compound  symmetry  system  method  remark  result  observed
Al3Cu  #12  -  EAM (force field)  -  bulk modulus 100 GPa  -
Al2GaPAs2  #156  uniaxially strained by -1.5% along [0001]  PBE  doubtful  mean electronic relative permittivity 10.19; long-wavelength refractive index (mean over directions) 3.192  -
Al4AsN3  #8  -  LDA  -  energy of formation -1.20 eV per atom  -
Sn2Zn2Ti2Zr  #69  ε_biax = -1% in the (010) plane  PET-OMAD-S (machine-learned potential)  -  energy relative to the unstrained cell 2.809 meV/atom; mean in-plane stress, positive in tension -2.540 GPa  -
SnPb6AlZr10  #162  -  vdW-DF-cx  -  volume 22.4 Å³ per atom  -
rocksalt hafnium mononitride  #225  -  PBE  -  elastic constant C44 119.0 GPa; Poisson's ratio (Hill average) 0.256; longitudinal speed of sound in a polycrystal 5.908 km/s; transverse speed of sound in a polycrystal 3.384 km/s; elastic Debye temperature 492.6 K  C44 = 150 GPa (rock salt), Poisson's ratio = 0.25 (cubic), Debye temperature = 421 K (B1, calorimetric, computed per mole of metal atoms, not per mole of all atoms, low-temperature specific heat)
tetragonal potassium hexafluoroantimonate(V)  #132  P = 2.5 GPa  WC  -  volume 15.8 Å³ per atom  -
SnCdCa2F8  #99  -  PET-MAD-S 1.6+D3(BJ) (machine-learned potential)  -  volume 14.2 Å³ per atom  -